Calculated properties

| formula | symmetry | functional | result |
|---|---|---|---|
| Al1 Cd1 Ga1 S1 Se3 | P1, no. 1 | SevenNet-0 (machine-learned potential) | Hill-averaged shear modulus GH 16.41 GPa; E_VRH 41.70 GPa; Poisson's ratio (Voigt–Reuss–Hill average) 0.271; polycrystalline longitudinal sound velocity 3.462 km s⁻¹; polycrystalline transverse sound velocity 1.942 km s⁻¹; elastic Debye temperature θD 217.0 K |
| Al2 As1 In1 P2 | Imm2, no. 44 | PET-OMAD-S (machine-learned potential) | Hill-averaged shear modulus GH 35.03 GPa; E_VRH 90.31 GPa; Poisson's ratio (Voigt–Reuss–Hill average) 0.289; hardness (Vickers, empirical estimate) 5.290 GPa; polycrystalline longitudinal sound velocity 5.631 km s⁻¹; polycrystalline transverse sound velocity 3.067 km s⁻¹ |